According to vdW-DF-C09, a (100)-oriented film of AlGaLa (~13 Å thick, indexed on the ordered crystal's axes, outermost Al replaced by Zn) has a D(E) averaged from about 0.2 eV below to about 0.2 eV above EF of 0.911 states/eV per atom.
According to HSE06+D3(BJ), a Cd_{In} center (next to 1 As and 3 Sb) in trigonal AsIn3PSb (P3m1, #156) (1 out of 12) has a theoretical energy gap between occupied and unoccupied states of 0.000 eV.